Compound, Symmetry, Functional, Result
Mo2W2Na3O12, "P4/mmm, #123", DFT-r2SCAN, E_compound − E_competing phases 8 meV atom⁻¹; density of states at the Fermi level 0.18 per eV per atom
TiNaF5, "P2_1/m, #11", r2SCAN+rVV10, E_compound − E_competing phases 55 meV atom⁻¹